At the rev-vdW-DF2 level, the reaction SiBr2I2* → SiBrI2* + Br* on Si-terminated HfSi(210) (axes b < c < a) (remark: it probably has a faster way to split) shows a Br-Si distance in the transition state (breaking bond) of 3.03 Å, a magnitude of the transition state's imaginary frequency (rigid slab) of 20 cm-1, a net Bader charge on the adsorbate in the transition state of -1.49 e and a zero-point correction to the forward barrier of 0.00 eV.